When Ga3AlPSb3 (R3m) (+1% biaxial strain in the (0001) plane) is calculated with MN12-SX, the DOS within ~0.2 eV of EF is 0.026 states/eV per atom.

When Al₃Co₂W₃ (P6̄2m) (on the lattice of Ti3Co2Al3) is calculated with LDA, the DOS within ~0.2 eV of EF is 0.815 states/eV per atom.

We ran OFR2 on Zr₄N₃ (Cmmm) (+2.4% biaxial strain in the (001) plane, other dimensions held) and found that its DOS within ~0.2 eV of EF is 0.436 states/eV per atom.

We ran r²SCAN on MnTe₅ (Cmmm) (remark: not the ground state) and found that its DOS within ~0.2 eV of EF is 0.227 states/eV per atom, its spin polarization P close to the Fermi level is 41.75 % and its highest spin magnetic moment among all atomic sites is 4.262 Bohr magnetons.

We ran vdW-DF2 on GaPt (Pm3̄m) (on the lattice of PtAl) and found that its DOS within ~0.2 eV of EF is 0.466 states/eV per atom and its average Fermi velocity is 7.553 10⁵ m/s.

When IrRu (P3̄m1) (-2% biaxial strain in the (0001) plane) is calculated with r²SCAN (remark: doubtful: the average over energy may be far from the value at the Fermi level itself, and can even change the other way), the DOS within ~0.2 eV of EF is 0.847 states/eV per atom.

When Mo2Ag3Co3 (Amm2) is calculated with r²SCAN, the DOS within ~0.2 eV of EF is 0.642 states/eV per atom, the spin polarization P close to the Fermi level is 26.97 % and the highest spin magnetic moment among all atomic sites is 1.580 Bohr magnetons.

We ran BEEF-vdW on InRuNbSc (P4mm) and found that its DOS within ~0.2 eV of EF is 0.804 states/eV per atom and its average Fermi velocity is 2.423 10⁵ m/s.